| compound | case | method | result |
|---|---|---|---|
| gaseous Cr(CO)5(NCMe) | NCMe: acetonitrile | PBE0-D3(BJ) | shortest Cr–C bond distance between the central atom and a ligand 1.844 Å; max. Cr-C bond length (central atom to ligand) 1.888 Å; Cr-N bond distance, center to ligand 2.026 Å; IAO atomic charge at the Cr center 0.36 e; q(Cr) of the central atom from Bader analysis 1.21 e |
| gaseous CrMe2⁺ | sextet, rearranged, cation of: dimethylchromium | ωB97X-D3(BJ) | d_min(Cr–C) 2.486 Å |